Simulation summary

Task: estimate the r²SCAN result for EuGeO3 (Pm-3m, cubic).
Answer: volume 11.3 Å3/atom

Task: estimate the HSE result for ZrHfI6 (P31m, trigonal).
Answer: volume 46.1 Å3/atom